DFT results

ScHfNO2 (I2_12_12_1), biaxial ε∥ = +2%, (001) plane | DFT-HSE06 | calculated lowest direct band-gap energy E_dir 3.766 eV | hole effective mass (harmonic mean over directions) 0.904 mₑ | strain energy 12.56 meV per atom | average in-plane stress (tensile positive) 8.389 GPa